[r²SCAN+rVV10] polar orthorhombic (Pca21) Hf0.75Zr0.25O2 with Mg on 3.12% of the cation sites and compensating vacancies on 1.56% of the O sites, stress-free, one quasi-random Hf23Zr8MgO63 cell, single domain, axis 1 the long one and 3 along the polarization as counted from fluorite (remark: not checked against measurements): piezoelectric constant e33 = -1.29 C/m², piezoelectric constant e31 = -1.40 C/m², piezoelectric constant e32 = -1.49 C/m², piezoelectric constant e15 = -0.22 C/m², piezoelectric constant e24 = 0.64 C/m²
[LDA] wurtzite Zn0.67Mg0.33O with 4.17% of the anions replaced by Se, stress-free, one quasi-random Zn32Mg16O46Se2 cell, single domain (remark: not checked against measurements): piezoelectric constant e33 = 1.50 C/m², piezoelectric constant e31 = -0.64 C/m², piezoelectric constant e15 = -0.48 C/m², substrate-clamped piezoelectric coefficient (e31,f) = -1.48 C/m²
[LDA] HfO2:Be (Pca2₁, 3.12% cation-site substitution, 1.56% of O sites vacant for charge balance), (111) film at -2% biaxial strain, one quasi-random Hf31BeO63 cell, single domain, axis 1 the long one and 3 along the polarization as counted from fluorite (remark: not checked against measurements): piezoelectric constant e33 = -2.07 C/m², piezoelectric constant e31 = -0.98 C/m², piezoelectric constant e32 = -1.43 C/m², piezoelectric constant e15 = -0.04 C/m², piezoelectric constant e24 = 0.66 C/m²
[PBEsol] polar Pca2₁ phase of ZrO2 with 6.25 cat.% V and N on 3.12% of anion sites, stress-free, one quasi-random Zr30V2O62N2 cell, single domain, axis 1 the long one and 3 along the polarization as counted from fluorite (remark: not checked against measurements; functionals disagree widely): piezoelectric constant e33 = -1.71 C/m²
[PBEsol] wurtzite GaN alloyed with Be and Zr at 4.17% and 4.17% of the cation sites, respectively, stress-free, one quasi-random Ga44Be2Zr2N48 cell, single domain (remark: not checked against measurements): piezoelectric constant e33 = 0.83 C/m², piezoelectric constant e31 = -0.42 C/m², piezoelectric constant e15 = -0.28 C/m², substrate-clamped piezoelectric coefficient (e31,f) = -0.65 C/m²
[r2SCAN] wurtzite Zn0.67Mg0.33O doped with Ga (8.33% of cation sites), charge-compensated by cation vacancies (4.17% of cation sites), stress-free, one quasi-random Zn26Mg16Ga4O48 cell, single domain (remark: not checked against measurements): piezoelectric constant e33 = 1.69 C/m², piezoelectric constant e31 = -0.59 C/m², piezoelectric constant e15 = -0.42 C/m², substrate-clamped piezoelectric coefficient (e31,f) = -1.67 C/m²
[LDA] polar Pca2₁ phase of Hf0.5Zr0.5O2 with 6.25 cat.% Y and Cl on 3.12% of anion sites, stress-free, one quasi-random Hf15Zr15Y2O62Cl2 cell, single domain, axis 1 the long one and 3 along the polarization as counted from fluorite (remark: not checked against measurements): piezoelectric constant e33 = -1.71 C/m², piezoelectric constant e31 = -1.23 C/m², piezoelectric constant e32 = -1.59 C/m², piezoelectric constant e15 = -0.16 C/m², piezoelectric constant e24 = 0.63 C/m²
[r2SCAN] polar Pca2₁ phase of HfO2 with 3.12 cat.% Y and F on 1.56% of anion sites, stress-free, one quasi-random Hf31YO63F cell, single domain, axis 1 the long one and 3 along the polarization as counted from fluorite (remark: not checked against measurements): piezoelectric constant e33 = -1.26 C/m², piezoelectric constant e31 = -1.79 C/m², piezoelectric constant e32 = -1.44 C/m², piezoelectric constant e15 = -0.29 C/m², piezoelectric constant e24 = 0.62 C/m²
[r²SCAN+rVV10] HfO2:La (Pca2₁, 12.5% cation-site substitution, 3.12% of O sites vacant for charge balance), (001) film at +2% biaxial strain, one quasi-random Hf28La4O62 cell, single domain, axis 1 the long one and 3 along the polarization as counted from fluorite (remark: not checked against measurements; the polar phase is strongly distorted): piezoelectric constant e33 = -1.20 C/m², piezoelectric constant e31 = -1.84 C/m², piezoelectric constant e32 = -1.57 C/m², piezoelectric constant e15 = -0.19 C/m², piezoelectric constant e24 = 0.36 C/m²
[HSE06] polar orthorhombic (Pca21) HfO2 with La on 3.12% of the cation sites and P on 3.12% of the cation sites, stress-free, one quasi-random Hf30LaPO64 cell, single domain, axis 1 the long one and 3 along the polarization as counted from fluorite (remark: not checked against measurements): piezoelectric constant e33 = -1.19 C/m², piezoelectric constant e31 = -2.08 C/m², piezoelectric constant e32 = -1.46 C/m², piezoelectric constant e15 = -0.26 C/m², piezoelectric constant e24 = 0.51 C/m²
[HSE06] polar Pca2₁ phase of Hf0.5Zr0.5O2 with 12.5 cat.% Ta and N on 6.25% of anion sites, stress-free, one quasi-random Hf14Zr14Ta4O60N4 cell, single domain, axis 1 the long one and 3 along the polarization as counted from fluorite (remark: not checked against measurements): piezoelectric constant e33 = -1.21 C/m², piezoelectric constant e31 = -2.29 C/m², piezoelectric constant e32 = -1.67 C/m², piezoelectric constant e15 = -0.42 C/m², piezoelectric constant e24 = 0.64 C/m²
[PBEsol] polar orthorhombic ZrO2 (space group Pca2_1) with 12.5% of the cations replaced by Sc and 6.25% by Mo, stress-free, one quasi-random Zr26Sc4Mo2O64 cell, single domain, axis 1 the long one and 3 along the polarization as counted from fluorite (remark: not checked against measurements): piezoelectric constant e33 = -1.88 C/m², piezoelectric constant e31 = -2.35 C/m², piezoelectric constant e32 = -2.12 C/m², piezoelectric constant e15 = -0.43 C/m², piezoelectric constant e24 = 0.71 C/m²